Q: What does r2SCAN give for tetragonal GaPd4Sr2Sb3 [P-4m2, tetragonal]?
A: The real dielectric function ε1(633 nm) is -6.1 and the imaginary part of the relative permittivity at 633 nm is 9.4.

Task: estimate the r2SCAN result for tetragonal CuPd3Ca2As4 [P-4m2, tetragonal].
Answer: real dielectric function ε1(633 nm) -6.7 and imaginary part of the relative permittivity at 633 nm 7.6

Q: What does r2SCAN give for AgSn [P63/mmc]?
A: The real dielectric function ε1(633 nm) is -30 and the imaginary part of the relative permittivity at 633 nm is 16.

Q: What does r2SCAN give for Nb4AuIn [Cmmm]?
A: The real dielectric function ε1(633 nm) is -2.8 and the imaginary part of the relative permittivity at 633 nm is 23.